Computed values

[HSE06 on r2SCAN geometries] amorphous indium gallium zinc oxide with an atomic ratio of In:Ga:Zn = 3:1:2, In atom (bonded to 6 O; 2.92 Å from the defect) at interstitial H (charge +1; as a hydroxyl; nearest metals In at 2.6 Å, In at 2.7 Å, In at 2.8 Å, Ga at 2.8 Å and In at 2.9 Å) (remark: such values missed their lab check, which had only other elements; a learned potential made the glass): QCC C_Q for In-115 = 242 MHz
[r²SCAN] nickel monoaluminide (space group Pm-3m), sheared along [-1-11] on (112), cell otherwise free to relax: Cauchy shear stress at 1.4% shear strain = 0.73 GPa, Cauchy shear stress at 3.5% shear strain = 1.64 GPa, Cauchy shear stress at 7% shear strain = 2.96 GPa, Cauchy shear stress at 10.5% shear strain = 4.10 GPa, Cauchy shear stress at 14% shear strain = 4.90 GPa, Cauchy shear stress at 17.5% shear strain = 5.58 GPa
[r2SCAN on r2SCAN+rVV10 geometries] clean Mo(110), Si atom (bonded to 3 C and Cl) of intact adsorbed SiMe3Cl, θ = 0.89 nm⁻² (remark: at best metastable, as a reacted form is lower): ground-state q_Bader(Si) = 2.78 e, Si Bader charge (core-hole state, incl. hole charge) = 1.76 e, number of electrons gained by the adsorbate on core-hole formation from Bader analysis, which overestimates the charge transfer = 0.56
[r2SCAN+rVV10] PH₃ adsorbate on a substrate-free MoS₂ monolayer, 0.72 intact molecules per nm²: E_def(surface) = 0.00 eV, adsorbate contribution to the deformation energy = 0.00 eV, ΔE_int of the deformed adsorbate and slab = -0.18 eV, nonlocal correlation contribution to the adsorption energy (dispersion) = -0.12 eV, ΔZPE_ads = 0.03 eV, highest harmonic ν̃ of the adsorbate = 2400 cm-1
[r2SCAN+rVV10] otherwise saturated Cl/Si(001)-(2×1) surface, reaction Br* + H* → HBr(g) (recombinative desorption) at the two atoms of one dimer (Si-Br and Si-H), A_cell = 2.36 nm²: post-step minus pre-step surface dipole moment per cell (outward positive, any released gas excluded) = 0.00 e Å
[PBEsol ΔSCF on r2SCAN+rVV10 geometries] clean a-InGaZnO₄ slab, C atom (bonded to 2 H, C and Al, and to Zn of the surface) of intact adsorbed AlEt3, θ = 0.86 nm⁻² (remark: not checked against measurements; one small patch, and a learned potential made the glass; at best metastable, as a reacted form is lower): C 1s binding energy shift relative to C bonded to 2 H, C and Al in gas-phase triethylaluminum = 0.73 eV
[scalar-relativistic r2SCAN] an isolated pair of neutral B and W atoms, lowest electronic state found, spin-unrestricted: net number of unpaired spins at a separation of 0.15 Å = 1, net number of unpaired spins at a separation of 0.2 Å = 1, net number of unpaired spins at a separation of 0.25 Å = 1, net number of unpaired spins at a separation of 0.3 Å = 1, net number of unpaired spins at a separation of 0.35 Å = 1, net number of unpaired spins at a separation of 0.4 Å = 1
[rev-vdW-DF2] Al(CH₃)₂ClF* on Al-terminated Al₃Ta(110): minimum bond length from adsorbed-species chlorine to surface aluminum = 2.42 Å, minimum bond length from adsorbed-species fluorine to surface aluminum = 1.86 Å, r_max(Al–C), adsorbate-internal bonds = 1.96 Å, Al–Cl bond length in the adsorbate = 2.32 Å, Al–F bond length in the adsorbate = 1.82 Å